Calculations on a (221) slab of Ag3CsTe3 (space group Pm-3n) with DFT (r2SCAN) yield a γ_surf of 0.2 J/m^2.
With r²SCAN+U, we obtain for the (110) surface of BeGa2O4 (space group Pnma) a γ_surf of 1.7 J/m^2.
Calculations on the (100) surface of Al2TeSe2 (space group I41md) with r²SCAN+rVV10 yield a γ_surf of 0.7 J/m^2.
Calculations on a (10-1) slab of Mg2CaF6 (space group C2/m) with DFT (r2SCAN) yield a γ_surf of 0.6 J/m^2.
Calculations on a (114) slab of BeHgS2 (space group I-42d) with DFT (r2SCAN) yield a γ_surf of 0.5 J/m^2.
Calculations on the (210) surface of LaPd3Se4 (space group Pm-3n) with DFT (r2SCAN) yield a γ_surf of 0.8 J/m^2.
With DFT (r2SCAN), we obtain for a (023) slab of ZrGd2O5 (space group Cmcm) a γ_surf of 1.0 J/m^2.
Calculations on a (201) slab of ZnSc4 (space group C2/m) with DFT (PBEsol) yield a γ_surf of 1.3 J/m^2.
Calculations on a (102) slab of Nb3YO9 (space group P2_1/m) with DFT (r2SCAN) yield a γ_surf of 1.0 J/m^2.
Calculations on a (110) slab of Ga2SrSb2 (space group P2/m) with DFT (r2SCAN) yield a γ_surf of 0.5 J/m^2.
With DFT (r2SCAN), we obtain for a (22-1) slab of Be2ZnTe3 (space group Cc) a γ_surf of 0.5 J/m^2.
Calculations on a (110) slab of BiIrZr (space group F-43m) with DFT (r2SCAN) yield a γ_surf of 1.5 J/m^2.
Calculations on the (100) surface of Sn3Se3S (space group P21/m) with r²SCAN+rVV10 yield a γ_surf of 0.3 J/m^2.
Calculations on a (31-1) slab of Mo8W2Nb (space group C2/m) with DFT (r2SCAN) yield a γ_surf of 3.5 J/m^2.
With r²SCAN+rVV10, we obtain for a (01-18) slab of Sn2TeI2 (space group R-3m) a γ_surf of 0.2 J/m^2.
Calculations on a (30-1) slab of Ga2Ag2Te3S (space group C2) with r²SCAN+rVV10 yield a γ_surf of 0.5 J/m^2.
With DFT (r2SCAN), we obtain for a (011) slab of NpCuTe2 (space group P2_1/c) a γ_surf of 0.3 J/m^2.
Calculations on the (100) surface of CrTiTe4 (space group C2/m) with DFT (r2SCAN) yield a γ_surf of 0.1 J/m^2.
Calculations on a (11-1) slab of Cs3BP2 (space group C2/c) with DFT (r2SCAN) yield a γ_surf of 0.2 J/m^2.
With DFT (r2SCAN), we obtain for a (100) slab of CdFe2Sc6 (space group Immm) a γ_surf of 1.2 J/m^2.
With r²SCAN+U, we obtain for a (201) slab of α-Mg2GeO4 a γ_surf of 1.4 J/m^2.
Calculations on the (11-21) surface of CdZn4S5 (space group P3m1) with DFT (r2SCAN) (remark: may be polar) yield a γ_surf of 0.5 J/m^2.
Calculations on a (331) slab of CoV (space group Fd-3m) with DFT (r2SCAN) yield a γ_surf of 2.5 J/m^2.
With DFT (r2SCAN), we obtain for the (113) surface of Zr2CoAl8 (space group P4/mmm) (no spin) a γ_surf of 1.4 J/m^2.
Calculations on a (21-34) slab of NaSbTe2 (space group R-3m) with r²SCAN+rVV10 yield a γ_surf of 0.4 J/m^2.
Calculations on the (0001) surface of Nb2MnFe3 (space group P63/mmc) with DFT (r2SCAN) yield a γ_surf of 2.5 J/m^2.
Calculations on a (101) slab of chalcopyrite AlAgS2 with r²SCAN+rVV10 yield a γ_surf of 0.7 J/m^2.
Calculations on a (011) slab of Ir2Mn (space group Immm) with DFT (r2SCAN) yield a γ_surf of 2.4 J/m^2.
Calculations on a (001) slab of IrMg2Lu (space group Cmcm) with DFT (r2SCAN) yield a γ_surf of 1.0 J/m^2.
With r²SCAN+rVV10, we obtain for a (110) slab of InZn2NaTe4 (space group I-42m) a γ_surf of 0.3 J/m^2.
Calculations on the (110) surface of SiSe (space group Pnma) with r²SCAN+D4 yield a γ_surf of 0.2 J/m^2.
With DFT (r2SCAN), we obtain for the (130) surface of Zr3PdC (space group Cmcm) a γ_surf of 1.8 J/m^2.